Computed values

| Crystal | Theory | Closest N(ads)–W(surf) contact [Å] | Internal N-N bond length of the adsorbate [Å] |
|---|---|---|---|
| N2/W(110) | rev-vdW-DF2 | 2.06 | 1.34 |